Calculated properties

crystal, system, method, remark, result
underdense amorphous InGaZnO4 of density 5.53 g/cm³, "Ga atom (bonded to 4 O; 3.99 Å from the defect) at interstitial H (charge -1; as a hydroxyl; nearest metals In at 2.5 Å, In at 2.7 Å, Zn at 2.7 Å, In at 2.7 Å and In at 2.9 Å)", LAK on r²SCAN geometries, "such values missed their lab check; a learned potential made the glass; metals trap two of the electrons, and in HSE06 such forms are almost never as stable as charge +1; includes a lasting rearrangement of the glass", ⁷¹Ga quadrupolar coupling constant C_Q -25.3 MHz
Ga2O3 (amorphous), "Ga atom (bonded to 5 O; to 6 O without the defect; 3.57 Å from the defect) at interstitial H (charge -1; as H on metal; nearest metals Ga at 1.6 Å, Ga at 1.9 Å, Ga at 2.8 Å, Ga at 2.9 Å and Ga at 2.9 Å)", HSE06 on r²SCAN geometries, such values missed their lab check; a learned potential made the glass; usually not the lowest form at this charge, ⁷¹Ga quadrupolar coupling constant C_Q -20.8 MHz
amorphous Ga-Zn-O with Ga:Zn = 1:1, "Ga atom (bonded to 4 O at 1.81 to 1.96 Å), pristine, quenched model 1", r2SCAN, such values missed their lab check; a learned potential made the glass, ⁷¹Ga quadrupolar coupling constant C_Q 24.6 MHz; asymmetry parameter η of the electric field gradient tensor 0.72
"amorphous mixed oxide of indium, gallium and zinc in the atomic proportions 2:2:1", "Ga atom (bonded to 4 O at 1.81 to 1.86 Å), pristine, quenched model 8", r2SCAN, such values missed their lab check; a learned potential made the glass, ⁷¹Ga quadrupolar coupling constant C_Q 10.4 MHz; asymmetry parameter η of the electric field gradient tensor 0.19
"amorphous mixed oxide of indium, gallium and zinc in the atomic proportions 1:4:1", "Ga atom (bonded to 4 O; 3.83 Å from the defect) at interstitial H (charge +1; as a hydroxyl; nearest metals Ga at 2.5 Å, Ga at 2.5 Å, Ga at 2.7 Å, Ga at 2.7 Å and Ga at 2.8 Å)", r2SCAN, such values missed their lab check; a learned potential made the glass, ⁷¹Ga quadrupolar coupling constant C_Q 8.5 MHz; asymmetry parameter η of the electric field gradient tensor 0.48
amorphous Ga-Zn oxide (Ga:Zn = 2:1), "Ga atom (bonded to 4 O; 3.74 Å from the defect) at an O vacancy holding one H (charge -1; as H on metal; the missing O was bonded to 3 Ga; nearest metals Ga at 1.4 Å, Ga at 1.6 Å, Ga at 2.2 Å, Ga at 3.4 Å and Zn at 3.4 Å)", r2SCAN, "such values missed their lab check; a learned potential made the glass; metals trap two of the electrons, and in HSE06 such forms are almost never as stable as charge +1", ⁷¹Ga quadrupolar coupling constant C_Q 9.9 MHz; asymmetry parameter η of the electric field gradient tensor 0.29
amorphous In-Ga-O with In:Ga = 1:5, "Ga atom (bonded to 4 O; 3.68 Å from the defect) at interstitial H (charge -1; as a hydroxyl; nearest metals Ga at 2.4 Å, Ga at 2.7 Å, In at 2.7 Å, Ga at 2.9 Å and Ga at 3.6 Å)", HSE06 on r²SCAN geometries, "such values missed their lab check; a learned potential made the glass; metals trap two of the electrons, and in HSE06 such forms are almost never as stable as charge +1; includes a lasting rearrangement of the glass", ⁷¹Ga quadrupolar coupling constant C_Q 16.2 MHz
amorphous In-Ga oxide (In:Ga = 1:2), "Ga atom (neighbours O at 1.81, 1.84, 1.87 and 1.87 Å; nearest metal Ga at 3.10 Å; 3.6 Å from the defect) at an O vacancy (charge +2; the missing O was bonded to 1 In and 2 Ga; nearest metals Ga at 1.8 Å, Ga at 2.2 Å, In at 2.7 Å, Ga at 3.5 Å and Ga at 3.5 Å)", LAK on r²SCAN geometries, such values missed their lab check; a learned potential made the glass; includes a lasting rearrangement of the glass, ⁷¹Ga quadrupolar coupling constant C_Q -11.0 MHz; asymmetry parameter η of the electric field gradient tensor 0.42
amorphous In-Ga-Zn oxide (In:Ga:Zn = 1:2:1), "Ga atom (bonded to 4 O; 3.39 Å from the defect) at an O vacancy (charge +2; the missing O was bonded to 2 Ga and 1 Zn; nearest metals Zn at 2.1 Å, Ga at 2.7 Å, Ga at 2.9 Å, Ga at 3.3 Å and Ga at 3.3 Å)", HSE06 on r²SCAN geometries, such values missed their lab check; a learned potential made the glass; includes a lasting rearrangement of the glass, ⁷¹Ga quadrupolar coupling constant C_Q 24.8 MHz
"amorphous mixed oxide of indium, gallium and zinc in the atomic proportions 3:1:1", "Ga atom (bonded to 4 O at 1.79 to 1.90 Å) (the higher in coupling of 2 such), pristine, quenched model 4", HSE06 on r²SCAN geometries, such values missed their lab check; a learned potential made the glass, ⁷¹Ga quadrupolar coupling constant C_Q 20.0 MHz
amorphous In-Ga-Zn oxide (In:Ga:Zn = 1:3:2), "Ga atom (bonded to 4 O; 3.99 Å from the defect) at an O vacancy holding two H (charge 0; as two H on metals; the missing O was bonded to 1 In, 1 Ga and 2 Zn; nearest metals Zn at 1.7 Å, Ga at 1.9 Å, Zn at 2.3 Å, In at 2.4 Å and Zn at 3.5 Å)", r2SCAN, such values missed their lab check; a learned potential made the glass, ⁷¹Ga quadrupolar coupling constant C_Q 18.7 MHz; asymmetry parameter η of the electric field gradient tensor 0.69
amorphous In-Ga-Zn oxide (In:Ga:Zn = 2:1:1), "Ga atom (bonded to 4 O and 1 H; to 4 O without the defect; 1.83 Å from the defect) at interstitial H (charge -1; as H on metal; nearest metals Zn at 1.6 Å, Ga at 1.8 Å, In at 3.0 Å, In at 3.2 Å and Zn at 3.3 Å)", LAK on r²SCAN geometries, such values missed their lab check; a learned potential made the glass; usually not the lowest form at this charge, ⁷¹Ga quadrupolar coupling constant C_Q 24.3 MHz
"amorphous mixed oxide of indium, gallium and zinc in the atomic proportions 5:1:3", "Ga atom (bonded to 4 O; 3.21 Å from the defect) at interstitial H (charge -1; as H on metal; nearest metals Zn at 1.7 Å, In at 1.8 Å, Zn at 2.6 Å, Zn at 3.1 Å and Ga at 3.2 Å)", r2SCAN, such values missed their lab check; a learned potential made the glass; usually not the lowest form at this charge, ⁷¹Ga quadrupolar coupling constant C_Q 12.0 MHz; asymmetry parameter η of the electric field gradient tensor 0.23
"amorphous mixed oxide of indium, gallium and zinc in the atomic proportions 1:3:6", "Ga atom (bonded to 4 O; 3.18 Å from the defect) at an O vacancy (charge 0; the missing O was bonded to 1 In, 2 Ga and 1 Zn; nearest metals Ga at 1.6 Å, Ga at 1.7 Å, Zn at 1.8 Å, In at 2.8 Å and Ga at 3.2 Å)", LAK on r²SCAN geometries, such values missed their lab check; a learned potential made the glass, ⁷¹Ga quadrupolar coupling constant C_Q 9.4 MHz
amorphous In-Ga-Zn oxide (In:Ga:Zn = 4:1:1), "Ga atom (bonded to 4 O at 1.82 to 1.92 Å), defect-free, quenched sample 3", HSE06 on r²SCAN geometries, such values missed their lab check; a learned potential made the glass, ⁷¹Ga quadrupolar coupling constant C_Q -14.1 MHz
amorphous Ga-Zn-O with Ga:Zn = 5:1, "Ga atom (bonded to 4 O at 1.83 to 1.92 Å), pristine, quenched model 2", LAK on r²SCAN geometries, such values missed their lab check; a learned potential made the glass, ⁷¹Ga quadrupolar coupling constant C_Q -11.3 MHz